At the HSE06-D3(BJ)//r²SCAN+rVV10 level, the reaction CH2* → CH* + H* (decomposition of an adsorbed fragment; the group's H moves to a surface Ge atom that is bonded to its site) bridging neighbouring atoms of two dimers in one row (Si and Si) on otherwise clean Si₀.₅Ge₀.₅(001)-(2×1) coherently strained to Si (−2.0% strain) (2.36 nm² cell) (remark: not checked against measurements; a state with two lone dangling bonds may have a lower, spin-polarized form; may include a dimer's change of tilt; one random arrangement of the alloy; other bonds change too; the path was followed in a higher electronic state) shows a reaction energy of 1.08 eV.
At the rev-vdW-DF2//r²SCAN+rVV10 level, the etch step (*As)(*AsH)(*F)InF2 → the surface without it + InF3(g) (InF3 leaving; once the site has reacted with 3 HF) on bare InAs(110) (1.57 nm² cell) (remark: not checked against measurements; it's only for a move to another site) shows a reaction energy (to the adsorbed products, before desorption) of 0.07 eV.